Simulation summary

When (B + Ta)-doped rutile TiO$_2$ (16-f.u. cell, Ti sites substituted with 1 B and 1 Ta) (lowest-energy configuration found, relaxed to zero stress, space group P1, parent rutile axes with a ≤ b) is calculated with PBEsol on r²SCAN+rVV10 geometries (remark: this method missed its lab check; the rutile cell can't hold a distortion that may lower it), the optical permittivity along a is 6.71, the optical permittivity along b is 6.78 and the optical permittivity along c is 7.88.

When Zn$_2$SnO$_4$ (P$_{4122}$):Ta_Sn 25%, 3.1×10²¹ cm⁻³ (periodic neutral impurities, r2SCAN lattice of the undoped host, spin-orbit coupling neglected) is calculated with TASK on r²SCAN geometries (remark: the same calculation in HSE06 missed its lab check; dopant states pin the Fermi level, so the carrier count is an estimate), the rise of the absorption edge (undoped host with as many electrons in rigid bands) is 1.484 eV, the optical effective mass (undoped host with as many electrons in rigid bands) is 0.541 m_e and the unscreened plasma energy (undoped host with as many electrons in rigid bands) is 2.29 eV.

We ran PBEsol ΔSCF on HSE06 geometries on an O atom (bonded to 2 Zn at 1.92 to 1.97 Å and 2 In at 2.13 to 2.35 Å; 5.0 Å from the defect's centre; 2.9 Å into the amorphous InGaZn4O7 from the interface) at an O vacancy (charge 0; 0.6 Å into the amorphous InGaZn4O7 from the interface) in a stack of bilayer of a-HfO$_2$ on top of a-InGaZn$_4$O$_7$ (remark: atoms' shifts narrowly missed their lab check; one small model of the interface) and found that its core-level O 1s binding-energy shift (relative to the same atom without the defect) is 0.02 eV, its initial-state part of the O 1s shift (relative to the same atom without the defect) is 0.02 eV and its final-state (screening) part of the O 1s shift (relative to the same atom without the defect) is 0.00 eV.

We ran r²SCAN on the point defect Br$_\text{i}$ in IrSi (space group Pnma, #62) (alternative low-energy Br site with 4 Ir + 5 Si neighbours, host Si/Ir atoms pushed off their lattice sites, 1.07 Å from the closest ideal Ir site) and found that its vibrational energy ħω of Br in the fixed host (lowest of three modes) is 17 meV, its vibrational energy ħω of Br in the fixed host (middle of three modes) is 20 meV and its vibrational energy ħω of Br in the fixed host (highest of three modes) is 24 meV.

When initially bare NiSi(010), in the setting Pnma, whose b is the shortest axis, after adsorbing 21.3 F per nm² (1.13 nm² cell) is calculated with r²SCAN+rVV10 (remark: a rebuilt layer, which a real surface needn't reach; the starting surface has a lower form), the number of broken back bonds in the cell is 36.

When interstitial Ti in diamond cubic Si (space group Fd-3m) (charge 0, spin 1, about C3v symmetry, nucleus: Si with 4 Si at 2.35 to 2.36 Å, 4.52 Å from the atom with the most spin, mean of 3 alike) is calculated with DD-PBE0 on HSE06 geometries (remark: the ground state is unsure), the net spin on the atom (in its Voronoi cell) is 0.006 electrons.

When CdTe (space group F$\bar{4}$3m, #216) (pure shear stress on the (110) plane in the [1$\bar{1}$0] direction) is calculated with RPBE, the true shear stress (at 1.4% shear strain) is 0.11 GPa, the true shear stress (at 3.5% shear strain) is 0.28 GPa, the true shear stress (at 7% shear strain) is 0.56 GPa, the true shear stress (at 10.5% shear strain) is 0.82 GPa, the true shear stress (at 14% shear strain) is 1.07 GPa and the true shear stress (at 17.5% shear strain) is 1.30 GPa.

When the point defect Zr$_\text{In}$ in InP (most favourable atomic arrangement for each defect charge) is calculated with HSE06, the relaxation volume (charge +1, Fermi level at the valence band top) is 3.5 Å³, the relaxation volume (charge +1, Fermi level at the conduction band bottom) is 17.7 Å³, the slope of the formation energy with tensile biaxial strain in the (001) plane (charge +1, Fermi level at the valence band top) is -14 meV/% and the slope of the formation energy with tensile strain under uniaxial stress along [110] (charge +1, Fermi level at the valence band top) is -7 meV/%.

When the reaction O-Ge(OMe)3* + H2O → O-Ge(OH)(OMe)2* + MeOH (co-reactant's ligand exchange; following O-H* + Ge(OMe)4 → O-Ge(OMe)3* + MeOH; the grafted Ge is bonded to one O of the surface) on α-cristobalite SiO2(101) with 4.9 single silanols per nm² (1.63 nm² cell) is calculated with HSE06-D3(BJ)//r²SCAN+rVV10 with a CCSD(T) cluster correction (remark: r2SCAN+rVV10 missed its lab check on barriers; a higher saddle may lie on the way), the activation barrier (largest rise from a minimum to a saddle) is 1.08 eV, the transition-state energy (relative to the separated reactants) is 0.33 eV, the reverse barrier (largest rise from a minimum to a saddle) is 0.90 eV and the overall barrier (largest rise from any state to a later one, desorption included) is 1.08 eV.

When F$_\text{O}$–N$_\text{O}$ in rutile GeO$_2$ (space group P4$_2$/mnm, #136) (charge +1, spin 1/2, about C2v symmetry, nucleus: Ge with 4 O at 1.81 to 1.89 Å, 1 N at 1.89 Å and 1 F at 2.07 Å, 1.89 Å from the atom with the most spin, mean of 2 alike) is calculated with PBEsol on HSE06 geometries (remark: the isotropic part lacks core polarization), the isotropic ⁷³Ge hyperfine coupling a is 20.5 MHz and the axial ⁷³Ge hyperfine coupling b (A∥ = a + 2b) is 0.35 MHz.

We ran LAK on r²SCAN geometries on an O atom (bonded to 1 In and 2 Ga; 3.80 Å from the defect) at an O vacancy with one H 3.7 Å away (charge -1; as H on metal; the missing O was bonded to 1 In, 1 Ga and 1 Zn; the metals nearest to the vacant site are In at 2.2 Å, In at 2.6 Å, Ga at 3.3 Å, Zn at 3.6 Å and Ga at 3.8 Å) in amorphous oxide with a metal composition of In:Ga:Zn = 2:1:1 (remark: such values missed their lab check; a learned potential made the glass; it may ionize in a larger cell; metals trap two of the electrons, and in HSE06 such forms are almost never as stable as charge +1; includes a lasting rearrangement of the glass) and found that its quadrupole coupling C_Q of ¹⁷O is 5.46 MHz.

We ran r²SCAN on an ordered alloy with Y on 1 of 4 Al sites in AlN (space group P6$_3$mc, #186) (wurtzite, charge-neutral Al$_3$YN$_4$ supercell, space group P3m1, Y occupying entire (0001) planes) (remark: a plane has slipped, so the cell is no longer wurtzite) and found that its mean lattice constant a (of the host's cell) is 3.208 Å and its mean lattice constant c (of the host's cell) is 5.265 Å.

When a C atom (bonded to 3 H and N; one of 4 alike) of intact adsorbed Zr(NEtMe)4 on bare cubic TaN(100), distorted (coverage 0.65 per nm²) is calculated with r²SCAN ΔSCF on r²SCAN+rVV10 geometries (remark: not checked against measurements; the thin slab distorts; the surface is metastable, as it has a lower form; the slab is probably too thin, so it may be 0.4 eV off; the hole is probably overscreened in this small cell), the core-level C 1s binding-energy shift (relative to C bonded to 3 H and N in gaseous Zr(NEtMe)4, a mean over 4 such atoms, after adding the adsorbate-free surface's work function) is -1.07 eV and the final-state (screening) part of the C 1s shift (relative to C bonded to 3 H and N in gaseous Zr(NEtMe)4, a mean over 4 such atoms, after adding the adsorbate-free surface's work function) is -1.96 eV.

When Ca$_\text{Zr}$–Ta$_\text{Zr}$ in monoclinic ZrO$_2$ (space group P2$_1$/c, #14) (charge -1, atom: O with 1 Ta at 1.86 Å, 1 Zr at 2.16 Å and 1 Ca at 2.26 Å, 1.9 Å from the defect) is calculated with r²SCAN ΔSCF (remark: such values missed their lab check), the core-level O 1s binding-energy shift (relative to the same site in the perfect crystal) is 0.09 eV, the core-level O 1s binding-energy shift (relative to the mean over O's sites in the perfect crystal) is -0.14 eV, the initial-state part of the O 1s shift (relative to the same site in the perfect crystal) is 0.10 eV and the final-state (screening) part of the O 1s shift (relative to the same site in the perfect crystal) is -0.01 eV.

When N at a vacancy of Ni near Ni on Al's site in Al$_3$Ni$_2$ (space group P$\bar{3}$m1, #164) (replacing one 1a Al atom) is calculated with r²SCAN, the distance from the N defect atom to the nearest Ni site of the perfect lattice is 1.12 Å.

We ran r²SCAN on an In atom (bonded to 6 O; to 5 O without the defect; 2.63 Å from the defect) at interstitial H (charge -1; as a hydroxyl; nearest metals Zn at 2.3 Å, Zn at 2.3 Å, Zn at 2.6 Å, In at 2.6 Å and In at 2.6 Å) in In-Zn-O in the amorphous phase (In:Zn at. ratio 1:5) (remark: not checked against measurements; a learned potential made the glass; metals trap two of the electrons, and in HSE06 such forms are almost never as stable as charge +1; without the cell's charged background, about 0.2 eV higher per unit of positive charge; with the core hole its sign may differ) and found that its initial-state In 1s binding-energy shift (relative to its element's mean in the defect-free film) is 0.04 eV and its initial-state In 1s binding-energy shift (relative to the same atom without the defect) is -0.17 eV.

When surface-bound atomic silicon on palladium (111) (Si coverage 1.7 atoms/nm², lowest-energy site) is calculated with rev-vdW-DF2, the vibrational frequency of Si in the fixed host (lowest of three modes) is 218 cm⁻¹, the vibrational frequency of Si in the fixed host (middle of three modes) is 220 cm⁻¹ and the vibrational frequency of Si in the fixed host (highest of three modes) is 333 cm⁻¹.

When N trapped at a vacancy of Ti in Ti5Si3 (space group P63/mcm) (the lowest of the inequivalent Ti sites, N next to 5 Ti) is calculated with r²SCAN, the vibrational energy ħω of N in the fixed host (lowest of three modes) is 52 meV, the vibrational energy ħω of N in the fixed host (middle of three modes) is 57 meV and the vibrational energy ħω of N in the fixed host (highest of three modes) is 58 meV.

We ran r²SCAN on W5Si3 (space group I4/mcm) (W5Si3-type structure, in tension along [001], other stresses relaxed) (remark: past the first instability in r2SCAN) and found that its transverse strain (along [100], at 37.5% tensile strain) is -6.1 %, its transverse strain (along [100], at 40% tensile strain) is -6.3 %, its transverse strain (along [100], at 42.5% tensile strain) is -6.6 % and its transverse strain (along [100], at 45% tensile strain) is -6.9 %.

We ran r²SCAN on a single interstitial V atom in a-Ru$_{50}$Zr$_{50}$ (relaxed from the largest voids, site-averaged) (remark: not checked against measurements; a learned potential made the glass; some hops end in hardly any well) and found that its solution energy at the easiest hop's saddle (against bulk V) is 1.37 eV.

When Mn on Si's site in Si2N2O (space group Cmc21) (charge -2, spin 5/2, about C1 symmetry) is calculated with DD-PBE0 on HSE06 geometries, the net spin on all the Mn atoms is 4.57 electrons, the net spin on all the N atoms is 0.24 electrons, the net spin on all the O atoms is 0.11 electrons and the net spin on all the Si atoms is 0.09 electrons.

We ran CCSD(T)//ωB97X-D3(BJ) on the gas-phase insertion BCl3 + GeH2 → BCl2GeH2Cl and found that its reaction enthalpy at 298 K is -150.7 kJ/mol.

When the reaction Ge-Ge + CH3OH → Ge-OCH3 + H-Ge of one molecule with one Ge-Ge bond in GeSe in non-crystalline form (at one 2.6 Å bond picked as typical, with the attacked Ge bonded to 3 Se and 1 Ge, and the leaving Ge to 2 Se and 1 Ge at angles of 94° and 103° to the bond, at the transition state) is calculated with r²SCAN+rVV10 (remark: a learned potential made the glass; the attacked bond doesn't fully break), the imaginary wavenumber with the rest of the glass held still is 1236 cm-1, the distance from the attacked Ge to the leaving Ge is 2.50 Å, the distance from the attacked Ge to the molecule's O is 2.03 Å, the distance from the molecule's O to the transferred H is 1.50 Å and the distance from the leaving Ge to the transferred H is 1.70 Å.

We ran transition-state theory on r²SCAN+rVV10 on the reaction PH2* → PH* + H* (decomposition of an adsorbed fragment; the group's H moves to a surface Ge atom that is two bonds from its site, and its P atom bonds to a surface Ge atom that is two bonds from its site) at the two atoms of one dimer (Ge-PH2 and Ge-H) on otherwise clean Ge(001)-2×1 at ε∥ = −3.0% (2.41 nm² surface cell) (remark: this method missed its lab check on barriers; may be too high, as neighbouring dimers tilt alike at a saddle) and found that its log10 of the rate constant of crossing the barrier in s⁻¹ (300 °C) is 2.2, its log10 of the rate constant of crossing the barrier in s⁻¹ (400 °C) is 3.8 and its log10 of the rate constant of crossing the barrier in s⁻¹ (500 °C) is 5.0.

We ran rev-vdW-DF2 on the HCOOH* → COOH* + H* step on an Ir(111) slab with 2.5 Me-amd per nm² already adsorbed (1.61 nm² cell, Me-amd: N,N'-dimethylacetamidinate) (remark: this method missed its lab check on clean surfaces' barriers) and found that its activation barrier from the adsorbed reactant is 0.69 eV and its reverse activation barrier from the separately adsorbed products is 1.20 eV.

When the reaction CH3* → CH2* + H* on Ru/Si-terminated CsCl-type RuSi(110) precovered with 8.2 CH3 per nm² (0.97 nm² cell) is calculated with harmonic transition-state theory on RPBE//rev-vdW-DF2 (remark: the surface itself rearranges; the layer rearranges into a higher form than its reference, and a lower one may exist), the log10 of the forward rate constant in s⁻¹ (200 °C) is 9.3, the log10 of the forward rate constant in s⁻¹ (300 °C) is 9.9, the log10 of the forward rate constant in s⁻¹ (400 °C) is 10.3 and the log10 of the backward rate constant in s⁻¹ (300 °C, per site at unit coverages) is 9.1.

We ran r²SCAN+rVV10//rev-vdW-DF2 on the reaction Rh(acac)(cod)* + O* → Rh(cod)* + CH3C(O)2CHC(CH3)O* on Rh(211) precovered with 7.9 O per nm² (1.78 nm² cell, acac: acetylacetonate, cod: 1,5-cyclooctadiene) (remark: the same calculation in rev-vdW-DF2 missed its lab check on clean surfaces' barriers; the surface itself rearranges; the layer rearranges into a higher form than its reference, and a lower one may exist; only an estimate, as no saddle converged; the slab's lower magnetic state isn't used) and found that its activation barrier from the separately adsorbed reactants is 1.28 eV.

When the third transition state in the aqueous cleavage of the Si-Si bond of Si(SiH3)2(OH)-SiH3 (a cluster model of silicon) by NH3 (3 further explicit waters, etchant at 1 mol/L, associative path; at this point: H transfer) is calculated with B3LYP-D4/C-PCM, the Si-Si distance (bond to the leaving group) is 3.951 Å and the magnitude of the imaginary frequency is 1008 cm-1.

We ran r²SCAN+rVV10//rev-vdW-DF2 on AlH(CH$_3$)$_2$(ads) → Al(CH$_3$)$_2$(ads) + H(ads) over Cp-precovered (3.0 per nm²) Al/Sc-terminated Al$_3$Sc(111) (surface cell area 2.03 nm²) (remark: the same calculation in rev-vdW-DF2 missed its lab check on clean surfaces' barriers; the surface itself rearranges; may include a further rebuilding of the surface; the clean surface was searched harder than the layer; the clean surface's cell may differ in width) and found that its energy of the transition state less that on the clean surface, both relative to the gas is 0.46 eV.

We ran HSE06 ΔSCF on r²SCAN+rVV10 geometries on a surface O atom (bonded to H and 2 La; accepting an H bond from O; 0.2 Å above the adsorbate-free surface's top heavy atom) beside intact adsorbed HCOOH on hydroxylated h-La$_2$O$_3$(0001) with 10.0 OH nm⁻² (coverage 0.83 × 10¹⁴ cm⁻²) (remark: its lab check passed, but had no case like this; one of several forms of this termination; the surface is metastable, as it has a lower form; at best metastable, as a reacted form is lower; a bond of the surface opens; a little less sure, as it converged slowly) and found that its core-level O 1s binding energy (from the vacuum level of the adsorbate-free surface, calibrated to one measured line) is 534.52 eV.

When a surface Ti atom (bonded to 5 O, and to C of the adsorbate; 0.8 Å below the adsorbate-free surface's top heavy atom) beside intact adsorbed CO on bare anatase TiO2(101) (coverage 0.86 per nm²) is calculated with r²SCAN ΔSCF on r²SCAN+rVV10 geometries (remark: less sure for a transition metal in a compound), the core-level Ti 2p3/2 binding-energy shift (relative to the substrate's own line) is -0.02 eV, the initial-state part of the Ti 2p3/2 shift (relative to the substrate's own line) is -0.25 eV and the final-state (screening) part of the Ti 2p3/2 shift (relative to the substrate's own line) is 0.23 eV.

When Sn$_\text{In}$–v$_\text{Zn}$ in ZnGaInO$_4$ (space group P2/m, #10) (with an ordered cation distribution, In sublattice site surrounded by 6 O at 2.19 Å on average, net spin moment 1 μB when the charge is 0 and 0 μB when it is -1) is calculated with HSE06 (remark: one charge is never the lowest (negative U); the carrier changes its orbital on the way; from an extrapolated curve; such barriers missed their lab check, and real ones can be far lower), the classical capture barrier from the configuration-coordinate curves (hole capture at charge -1) is 0.01 eV.